Simulation summary

We ran RPBE on Y3LuO3S3 (Pm, no. 6) (remark: doubtful: it includes the strain energy of another functional's geometry) and found that its ΔH_mix relative to Y4O3S3 (Pm) and Lu4O3S3 (Pm) is 4.605 meV per atom.